Calculated properties

Compound  Space group  Case  Theory  Remark  Result
Ta2N  P-3m1  -  RPBE  not checked against measurements  a-axis ρ₀λ figure of merit in the constant-mean-free-path approximation 11.8 ×10⁻¹⁶ Ω m²; c-axis ρ₀λ figure of merit in the constant-mean-free-path approximation 8.05 ×10⁻¹⁶ Ω m²; orientation-averaged ρ₀λ figure of merit in the constant-mean-free-path approximation 10.2 ×10⁻¹⁶ Ω m²
orthorhombic Mo2RuB2  Pnnm  relaxed using the r2SCAN functional, c the shortest axis and b the longest  HSE06 hybrid DFT  -  a-axis ρ₀λ figure of merit in the constant-mean-free-path approximation 22.0 ×10⁻¹⁶ Ω m²; ρλ along the b axis at constant λ 11.9 ×10⁻¹⁶ Ω m²; c-axis ρ₀λ figure of merit in the constant-mean-free-path approximation 8.79 ×10⁻¹⁶ Ω m²; resistivity scaling figure of merit ρλ (constant-λ approximation, from orientation-averaged σ) 12.3 ×10⁻¹⁶ Ω m²
hexagonal ZrRhSn  P-62c  cell and coordinates from the r²SCAN meta-GGA  r2SCAN meta-GGA  -  a-axis ρ₀λ figure of merit in the constant-mean-free-path approximation 99.7 ×10⁻¹⁶ Ω m²; c-axis ρ₀λ figure of merit in the constant-mean-free-path approximation 15.4 ×10⁻¹⁶ Ω m²; resistivity scaling figure of merit ρλ (constant-λ approximation, from orientation-averaged σ) 35.3 ×10⁻¹⁶ Ω m²
orthorhombic Li4Ba3Bi4  Immm  r2SCAN-optimized geometry with lattice parameters a < b < c  LAK  without dispersion, so weakly bound layers or chains may lie too far apart  a-axis ρ₀λ figure of merit in the constant-mean-free-path approximation 125 ×10⁻¹⁶ Ω m²; ρλ along the b axis at constant λ 62.1 ×10⁻¹⁶ Ω m²; c-axis ρ₀λ figure of merit in the constant-mean-free-path approximation 567 ×10⁻¹⁶ Ω m²; resistivity scaling figure of merit ρλ (constant-λ approximation, from orientation-averaged σ) 116 ×10⁻¹⁶ Ω m²
tetragonal Nb5Pd4As4  I4/m  cell and coordinates from the r²SCAN meta-GGA  LAK  -  a-axis ρ₀λ figure of merit in the constant-mean-free-path approximation 28.6 ×10⁻¹⁶ Ω m²; c-axis ρ₀λ figure of merit in the constant-mean-free-path approximation 21.5 ×10⁻¹⁶ Ω m²; resistivity scaling figure of merit ρλ (constant-λ approximation, from orientation-averaged σ) 25.8 ×10⁻¹⁶ Ω m²
orthorhombic Nb5B6  Cmmm  r2SCAN-relaxed structure, a < c < b  HSE06 hybrid DFT  -  a-axis ρ₀λ figure of merit in the constant-mean-free-path approximation 11.9 ×10⁻¹⁶ Ω m²; ρλ along the b axis at constant λ 12.9 ×10⁻¹⁶ Ω m²; c-axis ρ₀λ figure of merit in the constant-mean-free-path approximation 14.2 ×10⁻¹⁶ Ω m²; resistivity scaling figure of merit ρλ (constant-λ approximation, from orientation-averaged σ) 12.9 ×10⁻¹⁶ Ω m²
tetragonal Al4Ca  I4/mmm  -  LAK  not checked against measurements  a-axis ρ₀λ figure of merit in the constant-mean-free-path approximation 15.8 ×10⁻¹⁶ Ω m²; c-axis ρ₀λ figure of merit in the constant-mean-free-path approximation 38.2 ×10⁻¹⁶ Ω m²; orientation-averaged ρ₀λ figure of merit in the constant-mean-free-path approximation 19.7 ×10⁻¹⁶ Ω m²
δ-YH2  Fm-3m  r2SCAN structure  r2SCAN+SOC  -  ρ₀ × λ, isotropic constant electron mean free path 15.1 ×10⁻¹⁶ Ω m²